Formula & Symmetry & System & Method & Lowest ω_opt(Γ) (< 0 if imaginary) [1/cm] & Average high-frequency dielectric constant & Zero-frequency electronic refractive index (directional average) \\
\hline
SrO2 & Cmcm, no. 63 & ε = +2.25% along [001], all other strain components zero & GGA-PBEsol & 101.3 & 2.854 & 1.689 \\